First-principles data

Calculations on an O vacancy in amorphous Sn-Zn oxide (Sn:Zn = 2:1) (Fermi level at the conduction band minimum, against ½O2) with DFT (r2SCAN) (remark: a learned potential made the glass; not checked against measurements) yield a std. dev. of formation energy over sites, q = +2 of 0.70 eV.
With DFT (r2SCAN), we obtain for amorphous indium gallium zinc oxide (In:Ga:Zn = 10:1:1 in atomic ratio) with interstitial hydrogen (E_F − E_CBM = 0, Δμ = 0 with respect to ½H2) (remark: a learned potential made the glass; not checked against measurements) a standard deviation σ of the site-resolved formation energies at charge -1 (hydridic H only at charge -1) of 0.38 eV.
Calculations on substitutional Cl on the O site in amorphous In-Ga-O (In:Ga = 1:5) (Fermi level at E_c, μ referenced to ½E[Cl2] and ½E[O2]) with DFT (r2SCAN) (remark: a learned potential made the glass; not checked against measurements) yield a std. dev. of formation energy over sites, q = +1 of 0.55 eV.
With hybrid DFT (HSE06), we obtain for substitutional Cl on the O site in amorphous In-Ga-O (In:Ga = 3:1) (Fermi level at E_c, μ referenced to ½E[Cl2] and ½E[O2]) (remark: a learned potential made the glass; not checked against measurements; some sites trap no further electrons) a std. dev. of formation energy over sites, q = +1 of 0.30 eV.
Calculations on the V_O+H complex in a-SnZnO with Sn:Zn = 1:2 (Fermi level at E_c, μ referenced to ½E[O2] and ½E[H2]) with HSE06 (relaxed in HSE06) (remark: a learned potential made the glass; not checked against measurements; some of its traps are shallow in r2SCAN, and may ionise in a larger cell) yield a std. dev. of formation energy over sites, q = -1 of 0.54 eV.
With hybrid DFT (HSE06), we obtain for N on O's site in amorphous In-Zn oxide (In:Zn = 1:2) (Fermi level at the conduction band minimum, against ½N2 and ½O2) (remark: a learned potential made the glass; not checked against measurements, and a related check on crystals missed) a std. dev. of formation energy over sites, q = +1 of 0.43 eV.
Calculations on interstitial H in amorphous In-Ta oxide (In:Ta = 5:1) (Fermi level at the conduction band minimum, against ½H2) with DFT (r2SCAN) (remark: a learned potential made the glass; not checked against measurements; single trapped electrons weren't searched, and may be lower in hybrids) yield a std. dev. of formation energy over sites, q = +1 of 0.21 eV and a standard deviation σ of the site-resolved formation energies at charge -1 (hydridic H only at charge -1) of 0.32 eV.
With HSE06 (relaxed in HSE06), we obtain for interstitial F in non-crystalline Ga-Zn oxide of metal ratio Ga:Zn = 5:1 (E_F − E_CBM = 0, Δμ = 0 with respect to ½F2) (remark: a learned potential made the glass; not checked against measurements) a std. dev. of formation energy over sites, q = -1 of 0.18 eV.
With DD-PBE0, we obtain for an O vacancy filled by one H in amorphous In-Al-Zn oxide, In:Al:Zn atomic ratio 3:1:2 (Fermi level at E_c, μ referenced to ½E[O2] and ½E[H2]) (remark: a learned potential made the glass; not checked against measurements; some of its traps are shallow in r2SCAN, and may ionise in a larger cell; at some sites another trap is over 1 eV lower) a std. dev. of formation energy over sites, q = -1 of 0.68 eV.
Calculations on interstitial H in non-crystalline In-Ge oxide of metal ratio In:Ge = 5:1 (E_F − E_CBM = 0, Δμ = 0 with respect to ½H2) with hybrid DFT (HSE06) (remark: a learned potential made the glass; not checked against measurements; some of its traps are shallow in r2SCAN, and may ionise in a larger cell) yield a std. dev. of formation energy over sites, q = -1 of 0.39 eV.
With DD-PBE0, we obtain for O-vacancy defect in an a-In-W-O film composition of In:W = 14:1 (atomic) (E_F − E_CBM = 0, Δμ = 0 with respect to ½O2) (remark: a learned potential made the glass; not checked against measurements; single trapped electrons weren't searched, and may be lower in hybrids; some of its traps are shallow in r2SCAN, and may ionise in a larger cell; at some sites another trap is over 1 eV lower) a std. dev. of formation energy over sites, q = 0 of 0.83 eV.
Calculations on interstitial Cl in non-crystalline Ga-Zn oxide of metal ratio Ga:Zn = 1:1 (E_F − E_CBM = 0, Δμ = 0 with respect to ½Cl2) with hybrid DFT (HSE06) (remark: a learned potential made the glass; not checked against measurements) yield a std. dev. of formation energy over sites, q = -1 of 0.51 eV.
With HISS, we obtain for H_i in a-InGaSnZnO (In:Ga:Sn:Zn = 2:1:1:2) (E_F − E_CBM = 0, Δμ = 0 with respect to ½H2) (remark: a learned potential made the glass; not checked against measurements; some of its traps are shallow in r2SCAN, and may ionise in a larger cell) a std. dev. of formation energy over sites, q = -1 of 0.54 eV.
With DD-PBE0, we obtain for O-vacancy defect in an a-In-W-O film composition of In:W = 5:1 (atomic) (E_F − E_CBM = 0, Δμ = 0 with respect to ½O2) (remark: a learned potential made the glass; not checked against measurements; single trapped electrons weren't searched, and may be lower in hybrids; at some sites another trap is over 1 eV lower) a std. dev. of formation energy over sites, q = 0 of 0.80 eV.
With DD-PBE0, we obtain for an O vacancy filled by one H in amorphous Al-Sn-Zn oxide, Al:Sn:Zn atomic ratio 1:2:4 (Fermi level at E_c, μ referenced to ½E[O2] and ½E[H2]) (remark: a learned potential made the glass; not checked against measurements; some of its traps are shallow in r2SCAN, and may ionise in a larger cell; at some sites another trap is over 1 eV lower) a std. dev. of formation energy over sites, q = -1 of 0.62 eV.
Calculations on the V_O+H complex in a-InSiO with In:Si = 5:1 (Fermi level at E_c, μ referenced to ½E[O2] and ½E[H2]) with HISS (remark: a learned potential made the glass; not checked against measurements; some of its traps are shallow in r2SCAN, and may ionise in a larger cell; at some sites another trap is over 1 eV lower) yield a std. dev. of formation energy over sites, q = -1 of 0.79 eV.